DFT results

crystal	symmetry	system	method	remark	γ_surf [J/m2]
KZnP (potassium zinc phosphide)	P6₃/mmc, hexagonal	(112̄0)-oriented surface, 8.1 Å thick film	hybrid DFT (HSE06)	-	0.53
Li₂CaI₄ (lithium calcium iodide)	C2/m, monoclinic	(010)-oriented surface, 11.4 Å thick film	DFT (LDA)	doubtful: it includes the strain energy of another functional's geometry	0.31
MgSnSb₂ (magnesium tin antimonide)	I4̄2d, tetragonal	(110)-oriented surface, 9.2 Å thick film	hybrid DFT (HSE06)	-	0.49
intermetallic CoAg₃Cu₂ (100)	C2/m, monoclinic	16.4 Å thick film	DFT (r2SCAN)	-	1.30